Calculated properties

r2SCAN+rVV10 gives a top Hf atom (originally bonded to 6 F) carrying 3 NMe2 (the surface has 3 F fewer) on HfF₄(100) facet (lateral cell area of 1.52 nm²) (remark: a state may be metastable) a Bader net atomic charge (NAC) of Hf of 2.61 e, a total ligand charge from Bader analysis of -1.53 e, an outward movement of the Hf atom of 0.41 angstrom, a shortest Hf–surface bond length of 2.28 angstrom and a number of surface bonds retained by the Hf atom of 4.
r2SCAN+rVV10 predicts that a top Hf atom (originally bonded to 4 O and 3 Cl) carrying 2 Me2amd (the surface has 2 Cl fewer; Me2amd = N,N'-dimethylacetamidinate) on chlorinated m-HfO₂(1̄11) with 9.2 Cl/nm² (lateral cell area of 1.31 nm²) (remark: includes the strain of a crowded layer) has a Bader net atomic charge (NAC) of Hf of 2.58 e, a total ligand charge from Bader analysis of -1.10 e, an outward movement of the Hf atom of 2.90 angstrom, a shortest Hf–surface bond length of 2.15 angstrom and a number of surface bonds retained by the Hf atom of 4.
r2SCAN+rVV10 predicts that a top Hf atom (originally bonded to 6 O) carrying 1 tfac (the surface has 1 H on its O atoms; tfac = trifluoroacetylacetonate) on adsorbate-free m-HfO₂(1̄11) (lateral cell area of 1.31 nm²) has a Bader net atomic charge (NAC) of Hf of 2.78 e, a total ligand charge from Bader analysis of -0.77 e, an outward movement of the Hf atom of 0.08 angstrom, a shortest Hf–surface bond length of 2.09 angstrom and a number of surface bonds retained by the Hf atom of 6.